| Formula | System | Theory | Remark | Result |
|---|---|---|---|---|
| a-GaZnO (Ga:Zn = 1:5) | Zn atom (bonded to 4 O; 3.60 Å from the defect) at interstitial H (charge -1; as a hydroxyl; nearest metals Zn at 2.2 Å, Zn at 2.3 Å, Zn at 2.3 Å, Zn at 2.4 Å and Zn at 2.5 Å) | HSE06 on r2SCAN geometries | such values missed their lab check; a learned potential made the glass; it may ionize in a larger cell; metals trap two of the electrons, and in HSE06 such forms are almost never as stable as charge +1 | quadrupole coupling C_Q of ⁶⁷Zn -24.6 MHz |
| amorphous In-Zn oxide (In:Zn = 1:2) | Zn atom (neighbours O at 1.94, 1.98 and 1.99 Å; H at 1.67 Å; nearest metal Zn at 2.98 Å; 1.67 Å from the defect) at an O vacancy holding one H (charge -1; as H on metal; the missing O was bonded to 3 In and 1 Zn; nearest metals In at 2.2 Å, In at 2.2 Å, Zn at 2.3 Å, In at 2.3 Å and In at 3.1 Å) | LAK on r2SCAN geometries | such values missed their lab check; a learned potential made the glass; it may ionize in a larger cell; metals trap two of the electrons, and in HSE06 such forms are almost never as stable as charge +1 | quadrupole coupling C_Q of ⁶⁷Zn 24.5 MHz; field-gradient asymmetry η 0.35 |
| a-GaZnO (Ga:Zn = 1:2) | Zn atom (bonded to 4 O; 3.71 Å from the defect) at an O vacancy with one H 4.0 Å away (charge -1; as H on metal; the missing O was bonded to 1 Ga and 2 Zn; the metals nearest to the vacant site are Zn at 1.4 Å, Zn at 1.7 Å, Ga at 2.1 Å, Ga at 3.1 Å and Zn at 3.2 Å) | r²SCAN | such values missed their lab check; a learned potential made the glass; metals trap two of the electrons, and in HSE06 such forms are almost never as stable as charge +1 | quadrupole coupling C_Q of ⁶⁷Zn 44.1 MHz; field-gradient asymmetry η 0.20 |
| amorphous In-Zn oxide (In:Zn = 1:3) | Zn atom (bonded to 4 O; 2.53 Å from the defect) at interstitial H (charge -1; as H on metal; nearest metals In at 1.8 Å, Zn at 2.5 Å, Zn at 2.6 Å, Zn at 2.7 Å and Zn at 3.2 Å) | HSE06 on r2SCAN geometries | such values missed their lab check; a learned potential made the glass; usually not the lowest form at this charge | quadrupole coupling C_Q of ⁶⁷Zn -16.8 MHz |